{"compound": "ordered Cd1.5Zn0.5SnO4", "space_group": "Pm", "system": "V_{Sn}^{0} (site 1 of 2), relative to the pure elements, supercell of 28 atoms", "method": "MACE-MPA-0 (machine-learned potential)", "formation energy [eV]": 10.07}
{"compound": "Au3Ag4Sn2", "space_group": "C2/m", "system": "V_{Au}^{0} (next to 8 Ag and 4 Sn), relative to the pure elements, supercell of 36 atoms", "method": "HSE06", "remark": "doubtful: it includes the strain energy of another functional's geometry", "formation energy [eV]": 0.57}
{"compound": "FrRb3Te2", "space_group": "P-4m2", "system": "V_{Te}^{0}, relative to the pure elements, supercell of 24 atoms", "method": "r2SCAN+rVV10", "remark": "doubtful: it includes the strain energy of another functional's geometry", "formation energy [eV]": 3.88}
{"compound": "MgMnRh2", "space_group": "P4/mmm", "system": "Mn_{Rh}^{0}, relative to the pure elements, supercell of 32 atoms", "method": "PET-OMat-S (machine-learned potential)", "formation energy [eV]": 1.16}
{"compound": "Y8SiBi3Te4", "space_group": "R-3m", "system": "V_{Te}^{0} (site 2 of 2), relative to the pure elements, supercell of 32 atoms", "method": "PBEsol", "formation energy [eV]": 3.76}
{"compound": "CrHfCN", "space_group": "Cm", "system": "V_{N}^{0}, relative to the pure elements, supercell of 32 atoms", "method": "PBEsol", "formation energy [eV]": 1.90}
{"compound": "ordered Sc0.625In0.25Al0.125N", "space_group": "P2/m", "system": "H_{i}^{0}, relative to the pure elements, supercell of 32 atoms", "method": "optB86b-vdW", "remark": "doubtful: it includes the strain energy of another functional's geometry", "formation energy [eV]": 1.39}
{"compound": "HfNiZn11", "space_group": "P-1", "system": "V_{Zn}^{0} (next to 2 Ni and 8 Zn), relative to the pure elements, supercell of 26 atoms", "method": "PBEsol", "formation energy [eV]": 1.06}
{"compound": "La2PdNi3Ga4", "space_group": "P-4m2", "system": "V_{Ga}^{0} (site 2 of 3), relative to the pure elements, supercell of 30 atoms", "method": "PBEsol", "formation energy [eV]": 2.29}
{"compound": "In2NP", "space_group": "P3m1", "system": "V_{P}^{0} (site 1 of 2), relative to the pure elements, supercell of 32 atoms", "method": "r2SCAN", "formation energy [eV]": 1.26}
{"compound": "Ta3In", "space_group": "Pm-3n", "system": "neutral Ta vacancy, 32-atom cell, Ta-rich", "method": "r2SCAN+SOC", "formation energy [eV]": 1.91}
{"compound": "HfZr2PtTe8", "space_group": "P3m1", "system": "V_{Zr}^{0} (site 2 of 2), relative to the pure elements, supercell of 36 atoms", "method": "rVV10", "remark": "doubtful: the cell's symmetry or starting geometry may have kept it from a lower structure", "formation energy [eV]": 4.65}